DFT results

r2SCAN+U gives CaMg30FeO32 [P4/mmm] a log moment slope with log volume of 0.00 and a hydrostatic bulk modulus of 164 GPa.
DFT (r2SCAN) predicts that tetragonal MoPd12Sn3 [P4/mmm, #123] has a log moment slope with log volume of 1.42 and a hydrostatic bulk modulus of 176 GPa.
DFT (r2SCAN) gives rhombohedral LaMg2Ni9 [R-3m, #166] a log moment slope with log volume of 1.44 and a hydrostatic bulk modulus of 140 GPa.
DFT (r2SCAN) predicts that Fe2Rh [I4/mmm] has a log moment slope with log volume of 0.37 and a hydrostatic bulk modulus of 202 GPa.
r2SCAN+rVV10 gives Ta2WTe4Se2 [P3m1] a log moment slope with log volume of 0.90 and a hydrostatic bulk modulus of 30.1 GPa.
DFT (r2SCAN) gives monoclinic VNi6Pt2 [C2/m, #12] a log moment slope with log volume of 2.26 and a hydrostatic bulk modulus of 226 GPa.
DFT (r2SCAN) predicts that Ti2Pd2InGa [P-6m2] has a log moment slope with log volume of 2.83 and a hydrostatic bulk modulus of 134 GPa.
DFT (r2SCAN) gives tetragonal La2Co3IrP4 [P-4m2, #115] a log moment slope with log volume of 2.75 and a hydrostatic bulk modulus of 150 GPa.
DFT (r2SCAN) gives PrCo2P2 [I4/mmm] (remark: 4f moments left out) a log moment slope with log volume of -0.60 and a hydrostatic bulk modulus of 96.7 GPa.
r2SCAN+rVV10 predicts that Ba3GaAs [C2/m] has a log moment slope with log volume of 0.80 and a hydrostatic bulk modulus of 21.3 GPa.
r2SCAN+rVV10 gives tetragonal Ba4AuZn [P4/mmm, #123] a log moment slope with log volume of 2.84 and a hydrostatic bulk modulus of 17.6 GPa.
DFT (r2SCAN) gives Ni3Pt5 [Cmmm] a log moment slope with log volume of 1.34 and a hydrostatic bulk modulus of 238 GPa.
DFT (r2SCAN) predicts that tetragonal LaY2Au2 [P4/mbm, #127] has a log moment slope with log volume of 4.01 and a hydrostatic bulk modulus of 68.5 GPa.
DFT (r2SCAN) predicts that tetragonal Er2FeGa8 [P4/mmm, #123] (remark: 4f moments left out) has a log moment slope with log volume of 1.73 and a hydrostatic bulk modulus of 81.5 GPa.
DFT (r2SCAN) predicts that monoclinic Y3AuAl3 [C2/m, #12] has a log moment slope with log volume of -1.10 and a hydrostatic bulk modulus of 77.2 GPa.
DFT (r2SCAN) gives orthorhombic Gd2Mg3Ni2 [Cmmm, #65] a log moment slope with log volume of 0.02 and a hydrostatic bulk modulus of 53.0 GPa.